DFT results

ScOF in Fddd, Ti substituting for Sc, 1 in 8
functional: AK13
net spin magnetisation per cell: 1 μ_B
maximum site-projected spin moment: 0.936 μ_B